DFT results

* Zn₅Se₄S (P3m1, no. 156): r2SCAN splitting of the top two valence bands 0.00 eV